Computed values

Ti2AlN [P63/mmc], O trapped at a vacancy of N, O next to 6 Ti, including the vacancy's formation, O taken from O2 gas, removed N referred to the pure element by RPBE on rescaled r2SCAN geometries (remark: not checked against measurements) => solution energy without ZPE correction -1.16 eV, solution energy including r2SCAN zero-point energy -1.12 eV
reaction Ru(C6H6)(tmm)* → Ru(CH2C(CH)CH2)(C6H6)* + H* on Ru(0001) precovered with 10.1 H per nm², 1.59 nm² cell, tmm: trimethylenemethane by optB88-vdW//rev-vdW-DF2 (remark: the same calculation in rev-vdW-DF2 missed its lab check on clean surfaces' barriers; the search may have missed a lower arrangement of the layer) => activation energy (Ea) relative to the adsorbed reactant state 0.61 eV, transition-state destabilization relative to the clean surface, both energies referenced to the gas (positive = less stable) 0.20 eV
amorphous In-Ga-Zn oxide (In:Ga:Zn = 1:2:1), O atom (neighbours Ga at 1.88 Å (which has 4 O), In at 2.07 Å (4 O), Zn at 2.09 Å (4 O), Ga at 2.11 Å (5 O); 2.47 Å from the defect) at an O vacancy (charge +2; the missing O was bonded to 2 In, 1 Ga and 1 Zn; nearest metals Ga at 2.1 Å, In at 2.3 Å, Zn at 2.6 Å, In at 3.1 Å and Zn at 3.3 Å) by HSE06 ΔSCF on r2SCAN geometries (remark: not checked against measurements; a learned potential made the glass; without the cell's charged background, about 0.2 eV higher per unit of positive charge) => O 1s core-level binding energy shift relative to the O average in the defect-free film 0.88 eV
pristine Ge(100) in the p(2×2) buckled-dimer reconstruction after an uptake of 4.7 HF nm⁻², recoil ejection of H from the surface, kick along the outward normal to the H atom, which has 1 H-Ge bond to the surface and lies 0.16 Å below the highest atom, 1.28 nm² cell at 0 K, one trajectory after a recoil of 3.387 eV by r2SCAN molecular dynamics => maximum restoring force on the H atom 2.93 eV/Å, upward displacement of the H atom at maximum force 0.53 Å, exit angle relative to the surface normal as the hydrogen breaks free 7 °, E_kin,∥(H) on clearing the surface 0.00 eV, lattice kinetic energy as the departing H atom clears the slab 0.04 eV, Δr_max of the slab atoms as the ejected H comes clear 0.04 Å
4H-SiC [P6_3mc], Be–F complex (Be_Si–F_C), 4H polytype, charge 0, spin 1/2, on the hexagonal site of Si and the quasi-cubic site of C, about C1 symmetry, nucleus: Si with 4 C at 1.84 to 1.91 Å, 3.12 Å from the atom with the most spin by r2SCAN on HSE06 geometries (remark: this charge is never the stable one; the isotropic part lacks core polarization) => ²⁹Si a_iso -75.6 MHz, silicon-29 dipolar hyperfine coupling constant (A∥ − A_iso)/2 -1.30 MHz
one Ar atom on free-standing monolayer h-BN with a 16-atom hole (four rings, fused as in pyrene) whose 10 rim atoms each carry one H, the relaxed defect's two sides differ, and one is called the upper, in its physisorption well on the way in from above by HSE06-D3(BJ) on r2SCAN+rVV10 geometries => computed Γ–Γ electronic gap with 122 membrane atoms per supercell 5.78 eV
SiO2 on Si0.75Ge0.25(001) strained to the silicon lattice, Si dangling bond (backed by two Si and one Ge, a centre of the Pb family) with added SH near the interface, 0.9 Å into the Si0.75Ge0.25 from interface 1 by HSE06 (remark: one site in one model; the site was built around H, so may be tight; a lower structure may be missing; its depth differs with its charge; not checked against measurements) => binding energy with respect to a gas-phase SH radical, positive when bound, with charge q = 0 before and after 2.87 eV, E_bind (> 0 for bound) with respect to free SH•, EF at VBM(Si0.75Ge0.25) 2.87 eV, SH binding energy vs. the free radical, positive when bound, EF at Si0.75Ge0.25 mid-gap 2.87 eV, energy released on binding a free SH radical, EF at the CBM of Si0.75Ge0.25 2.52 eV
wurtzite ZnO(0001) with a bridging hydroxyl coverage of 5.6 OH/nm², reaction OH* + MeOH → OMe* + H2O (surface group's replacement), 1.08 nm² cell by HSE06-D3(BJ)//r2SCAN+rVV10 (remark: not checked against measurements; the polar slab has an unscreened field; the product isn't quite the equation's) => overall reaction energy, from separated reactants to separated products 0.03 eV, reaction energy from separated reactants to adsorbed products, before desorption -1.28 eV, desorption energy E_des (gaseous product) 1.31 eV
Si–N bond-breaking reaction of Si(NH2)(OH)2-NHSiH3 (a cluster representing silicon nitride) with F⁻ and NH4⁺ in water, 3 further explicit waters, etchant at 1 mol/L, its parts already together, associative path by ωB97M-V/SMD//B3LYP-D4 (remark: this method missed its lab check; probably overstates the barrier, as another protonated group would leave first; ωB97M-V's Si-N barriers are far below those from measured etch rates) => free energy of activation ΔG_act (25 °C, max. rise from reactants or any prior minimum, even off-path) 60.4 kJ mol⁻¹, lg(k/s⁻¹) per bond from Eyring theory at 25 °C and c(preassociated etchant) = 1 mol/L 2.2
an extra Y atom in amorphous La2O3, Fermi level at mid-gap by HSE06 on r2SCAN geometries (remark: not checked against measurements; a learned potential made the glass) => most stable charge state 3 e
rocksalt Al0.75Sc0.25N co-doped with 2.08% Be on the cation sublattice and 2.08% O on the anion sublattice, stress-free, one quasi-random Al35Sc12BeN47O cell by r²SCAN (remark: the same calculation in r2SCAN+rVV10 missed its lab check) => relative energy with respect to the wurtzite phase 209.2 meV per formula unit
cubic GaP, Mg–H complex (Mg_Ga–H_i), charge -1, spin 1/2, about Cs symmetry, nucleus: Ga with 4 P at 2.37 to 2.49 Å, with the most spin by HSE06 (remark: this charge is never the stable one; the isotropic part lacks core polarization) => gallium-69 contact hyperfine constant 1539 MHz, dipolar hyperfine coupling T(⁶⁹Ga) (A∥ = A_iso + 2T) 48.0 MHz
single Nb atom on freestanding monolayer 1H-MoSe2 with one Mo and its six coordinating Se atoms removed by RPBE on r2SCAN+rVV10 geometries (remark: not checked against measurements; the empty opening is metastable; leaving the opening costs more) => permeation barrier across the sheet, referenced to the landing site 0.78 eV
gaseous RhH(PF3)3, name: hydridotris(trifluorophosphine)rhodium by binary-encounter-Bethe (BEB) theory on G0W0 levels//ωB97X-D3(BJ) (remark: not checked against measurements) => total ionization cross section at an incident electron energy of 10 eV 0.187 Å², total ionization cross section at an incident electron energy of 12 eV 0.928 Å², total ionization cross section at an incident electron energy of 15 eV 2.37 Å², total ionization cross section at an incident electron energy of 20 eV 5.67 Å², total ionization cross section at an incident electron energy of 30 eV 12.9 Å², total ionization cross section at an incident electron energy of 50 eV 20.2 Å²
hydroxylated anatase TiO2(001), with 4.7 terminal OH per nm², surface O atom (bonded to Ti, and to Ti of the adsorbate; accepting an H bond from O; level with the adsorbate-free surface's top heavy atom; one of 2 alike) beside the adsorbed product of the step O-H* + O-Ti(C5Me5)(OMe)2* → (O)2Ti(C5Me5)(OMe)* + MeOH (earlier: Ti(C5Me5)(OMe)3 binds at O-H and loses OMe as MeOH), coverage 0.78 per nm² by HSE06 ΔSCF on r2SCAN+rVV10 geometries (remark: its lab check passed, but had no case like this; the real surface's full reconstruction is left out; the product may have lower forms) => BE(O 1s) relative to E_vac of the surface prior to adsorption (single-line experimental calibration) 535.71 eV, ΔBE(O 1s) vs. the substrate peak -0.05 eV
diffusion of the pair of substitutional Cu and a vacancy on N sites along the Σ13 (510)[001] symmetric tilt grain boundary in rock-salt TiN by GGA-PBEsol (remark: not checked against measurements) => point-defect segregation energy from bulk TiN (negative if exothermic) -4.04 eV